First-principles data

Task: estimate the DFT (r2SCAN) result for a neutral Mg vacancy in MgTiN2 (R-3m) (Mg-rich).
Answer: formation energy 4.91 eV

Q: What does DFT (r2SCAN) give for the neutral N vacancy in Zr₈C₄N₃ (C2/m, no. 12) (N-rich)?
A: The formation energy is 3.63 eV.

Q: What does DFT (r2SCAN) give for the neutral Ca vacancy in Ca₂Rh₂As (calcium rhodium arsenide) (Fdd2, no. 43) (Ca-rich)?
A: The formation energy is 2.88 eV.

Q: What does DFT (r2SCAN) give for the neutral Fe vacancy in Fe₅Si (iron silicide) (P3̄m1, no. 164) (Fe-rich)?
A: The formation energy is 1.34 eV.

Task: estimate the DFT (r2SCAN) result for the neutral Zr vacancy in Ca₂Zr₃O₈ (calcium zirconium oxide) (C2/m, no. 12) (Zr-rich).
Answer: formation energy 14.57 eV

Q: What does DFT (r2SCAN) give for the neutral Ge vacancy in Na₂MgGeO₄ (I4̄, no. 82) (Ge-rich)?
A: The formation energy is 10.66 eV.

Task: estimate the DFT (r2SCAN) result for the neutral O vacancy in NaYIrO₄ (sodium yttrium iridium oxide) (Pnma, no. 62) (O-rich).
Answer: formation energy 3.65 eV

Q: What does r²SCAN+rVV10 give for the neutral Te vacancy in Cs₂AgTaTe₄ (cesium silver tantalum telluride) (Fddd, no. 70) (Te-rich)?
A: The formation energy is 2.97 eV.